First-principles data

With r²SCAN+rVV10, we obtain for Ba2GeSb2 (P21/c) a density ρ of 5.41 g/cm³, an energy above the lowest-energy combination of other phases of -4 meV per atom and an atomization energy per atom of 3.80 eV atom⁻¹.